DFT results

Calculations on LiMnAs in P4/nmm, #129 with LDA (remark: not the ground state) yield a magnetic moment of 0.49 μB/atom.
With WC, we obtain for TaCo2Ni in I-4m2, #119 ([100], [001] shear strain component = +1.5%) a magnetic moment of 0.40 μB/atom.
Calculations on LaMn2SiN in Cmcm, #63 (uniaxial strain ∥ [100]: -1.5%) with HSE06 yield a magnetic moment of 0.00 μB/atom.
Calculations on Al4RuCo4Ni in P4/mmm with LDA (remark: doubtful) yield a magnetic moment of 0.21 μB/atom.
Calculations on NiPt3 in P4/mmm, #123 with LDA (remark: not the ground state) yield a magnetic moment of 0.20 μB/atom.
Calculations on GaCoF6 in R-3, #148 (uniaxial strain ∥ [0001]: +0.75%) with PBEsol yield a magnetic moment of 0.50 μB/atom.
With r2SCAN, we obtain for La2Ni2O5 in C2/c (at 2 GPa) a magnetic moment of 0.22 μB/atom.
With DD-r²SCANH, we obtain for C14H24N2NiO15P4 in C2/c, #15 (at p = 1 GPa) a magnetic moment of 0.03 μB/atom.
Calculations on FeGaO4 in P2_1/c, #14 (cell parameters taken from RuGaO4) with HSE06 yield a magnetic moment of 0.51 μB/atom.
With rVV10, we obtain for FeV2TeS5 in Cm, #8 (cell parameters taken from FeNb2TeS5) a magnetic moment of 0.20 μB/atom.
With HSE06, we obtain for Cs2MnF5 in P4/mmm, #123 (remark: not the ground state) a magnetic moment of 0.50 μB/atom.
Calculations on VCo3 in I4/mmm, #139 with mBEEF (remark: doubtful) yield a magnetic moment of 0.73 μB/atom.